Simulation summary

Formula	Case	Method	Remark	Result
methyl-functionalized amorphous SiO2 (model of SiOCH) with 2.8 Si-CH3/nm² and 1.4 OH/nm²	inhibitor layer of (tert-butyl)(dimethylamino)dimethylsilane (bound by SiMe2(tBu)(NMe2) + H* → SiC6H15* + C2H7N), 1.45 nm² cell	HSE06-D3(BJ)//r²SCAN+rVV10	r2SCAN+rVV10 missed its lab check on layers' densities and losses; one more molecule would fit; one patch of a glass that a learned potential made; the slab may have a lower form	ΔE per molecule added, θ = 0 → 0.7 nm⁻² -1.20 eV; ΔE per molecule added, θ = 0.7 → 1.4 nm⁻² -0.41 eV
bare α-Al2O3(0001)	ordered monolayer of the amine C12H27N (R-NH2 → RNH2*, R = dodecyl)	r²SCAN+rVV10 on rev-vdW-DF2 geometries	not checked against measurements; a small difference, which magnifies errors	grafting energy per additional molecule between grafting densities of 2.56 and 3.41 nm⁻² (negative = favourable) -2.5 eV; grafting energy per additional molecule between grafting densities of 3.41 and 5.11 nm⁻² (negative = favourable) -1.8 eV
bare (100)-oriented copper surface	ordered monolayer of the thiol C8H18S (R-SH → RS* + ½ H2, R = octyl)	rev-vdW-DF2	not checked against measurements; without the metal adatoms that real thiolates bind; a small difference, which magnifies errors	grafting energy per additional molecule between grafting densities of 3.94 and 4.51 nm⁻² (negative = favourable) -1.7 eV; grafting energy per additional molecule between grafting densities of 4.51 and 5.26 nm⁻² (negative = favourable) -1.8 eV
Pt (111), bare	inhibitor layer of ethanol (bound by EtOH → C2H5O* + ½ H2), 1.67 nm² cell	RPBE//r²SCAN+rVV10	r2SCAN+rVV10 missed its lab check on layers' densities and losses	ΔE per molecule added, θ = 0 → 0.6 nm⁻² 0.30 eV; ΔE per molecule added, θ = 0.6 → 1.2 nm⁻² 0.25 eV; ΔE per molecule added, θ = 1.2 → 1.8 nm⁻² 0.22 eV; ΔE per molecule added, θ = 1.8 → 2.4 nm⁻² 0.60 eV; ΔE per molecule added, θ = 2.4 → 3 nm⁻² 0.41 eV; ΔE per molecule added, θ = 3 → 3.6 nm⁻² 0.64 eV
bare (110)-oriented tungsten surface	ordered monolayer of the sulfonic acid C4H10O3S (R-SO3H → RSO3* + ½ H2, R = butyl)	rev-vdW-DF2	not checked against measurements; a small difference, which magnifies errors	grafting energy per additional molecule between grafting densities of 3.54 and 4.04 nm⁻² (negative = favourable) -3.1 eV; grafting energy per additional molecule between grafting densities of 4.04 and 4.72 nm⁻² (negative = favourable) -3.0 eV
amorphous Ta2O5 with 4.7 OH per nm²	inhibitor layer of acetic acid (bound by AcOH + OH* → C2H3O2* + H2O), 1.27 nm² cell	r²SCAN+rVV10	this method missed its lab check on layers' densities and losses; one patch of a glass that a learned potential made; the slab has a lower form	ΔE per molecule added, θ = 0 → 0.8 nm⁻² -0.51 eV; ΔE per molecule added, θ = 0.8 → 1.6 nm⁻² -0.50 eV; ΔE per molecule added, θ = 1.6 → 2.4 nm⁻² -0.20 eV; ΔE per molecule added, θ = 2.4 → 3.1 nm⁻² -0.11 eV; ΔE per molecule added, θ = 3.1 → 3.9 nm⁻² -0.01 eV
Ru (0001), bare	inhibitor layer of benzaldehyde (bound by benzaldehyde → C7H5O* + ½ H2), 1.57 nm² cell	r²SCAN+rVV10	this method missed its lab check on layers' densities and losses	ΔE per molecule added, θ = 0 → 0.6 nm⁻² -3.29 eV; ΔE per molecule added, θ = 0.6 → 1.3 nm⁻² -3.29 eV; ΔE per molecule added, θ = 1.3 → 1.9 nm⁻² -3.22 eV; ΔE per molecule added, θ = 1.9 → 2.5 nm⁻² -1.44 eV; ΔE per molecule added, θ = 2.5 → 3.2 nm⁻² 0.05 eV
amorphous HfO2 with 6.7 × 10¹⁴ F atoms/cm²	inhibitor layer of butanethiol (bound by BuSH + F* → C4H9S* + HF), 1.19 nm² cell	HSE06-D3(BJ)//r²SCAN+rVV10	r2SCAN+rVV10 missed its lab check on layers' densities and losses; one patch of a glass that a learned potential made; sensitive to the site; the full layer is unfavourable at 200 °C and 100 Pa; the slab has a lower form; this layer may not form	ΔE per molecule added, θ = 3.3 → 4.2 nm⁻² 0.41 eV; ΔE per molecule added, θ = 4.2 → 5 nm⁻² 1.02 eV
TiN(100) (clean surface)	inhibitor layer of pyrrole (bound by pyrrole → C4H4N* + ½ H2), 1.78 nm² cell	RPBE//r²SCAN+rVV10	r2SCAN+rVV10 missed its lab check on layers' densities and losses	ΔE per molecule added, θ = 3.9 → 4.5 nm⁻² 1.38 eV
bare monoclinic ZrO2(-111) substrate	ordered monolayer of the thiol C10H5F17S (R-SH → RS* + H*, R = 1H,1H,2H,2H-perfluorodecyl, H* on a surface anion)	r²SCAN+rVV10 on rev-vdW-DF2 geometries	not checked against measurements; a small difference, which magnifies errors; at one density or more, protons moved, so the layer isn't quite the equation's product	grafting energy per additional molecule between grafting densities of 2.25 and 3.38 nm⁻² (negative = favourable) -1.7 eV
Mo (110), bare	inhibitor layer of 3-hexyne (bound by hexyne → C6H9* + ½ H2), 1.54 nm² cell	r²SCAN+rVV10	this method missed its lab check on layers' densities and losses	ΔE per molecule added, θ = 0 → 0.7 nm⁻² -3.76 eV; ΔE per molecule added, θ = 0.7 → 1.3 nm⁻² -3.72 eV; ΔE per molecule added, θ = 1.3 → 2 nm⁻² -3.54 eV; ΔE per molecule added, θ = 2 → 2.6 nm⁻² -3.50 eV; ΔE per molecule added, θ = 2.6 → 3.3 nm⁻² -2.00 eV; ΔE per molecule added, θ = 3.3 → 3.9 nm⁻² -1.28 eV
bare (0001)-oriented cobalt surface	ordered monolayer of the alcohol C4H10O (R-OH → RO* + ½ H2, R = butyl)	BEEF-vdW on rev-vdW-DF2 geometries	not checked against measurements; a small difference, which magnifies errors	grafting energy per additional molecule between grafting densities of 3.81 and 4.76 nm⁻² (negative = favourable) 0.0 eV; grafting energy per additional molecule between grafting densities of 4.76 and 5.44 nm⁻² (negative = favourable) -0.1 eV